Simulation summary

monoclinic PaPbK2S4 in P2/m; r²SCAN+rVV10; me*: 9.80 m_e
tetragonal CuBaP in I41md; r²SCAN; in-plane (ab) hole effective mass: 2.9 m_e; hole effective mass along the c axis: 0.19 m_e
K2NiF4-type Ca2GeO4 in I4/mmm; r²SCAN; mean Bader atomic volume of calcium: 11.6 Å3; mean Bader atomic volume of germanium: 5.7 Å3; mean Bader atomic volume of oxygen: 13.1 Å3
tetragonal Al4Co5V in P4/mmm; r²SCAN; atomic volume: 12 Å³/atom